Computed values

Compound & Space group & System & Method & Result \\
\hline
In2BSbAs2 & Imm2 & -0.5% uniaxial strain along [100] & r²SCAN & distance from arsenic to the furthest atom in its first coordination sphere 2.601 Å; mean ε_trans 0.116 % \\
CaAuIn & Pnma, orthorhombic & at 4 GPa & rMS-RPBEl & computed bandgap energy 0.00 eV \\